## Ti2RuIr2GeSi (space group Cc)
r2SCAN results
mean atomic volume: 15.0 Å³/atom

## Cs₂RbTh₆Ga₁₄ (space group P6/mmm)
r2SCAN+rVV10 results
mean atomic volume: 27.6 Å³/atom

## CsAgTe (space group P4/nmm)
r2SCAN results
mean atomic volume: 36.0 Å³/atom

## BaSrGe3 (space group Cmcm)
r2SCAN results
mean atomic volume: 28.7 Å³/atom

## PtIn (space group P4/mmm)
r2SCAN results
mean atomic volume: 17.7 Å³/atom

## KAcN₂H₂ (space group Cm)
r2SCAN results
mean atomic volume: 15.9 Å³/atom

## Pd4Pt2Au3Bi (space group I4/mmm)
r2SCAN+rVV10 results
mean atomic volume: 16.4 Å³/atom

## Rb3Ag2H4I4F5 (space group P-42m)
r2SCAN results
mean atomic volume: 24.7 Å³/atom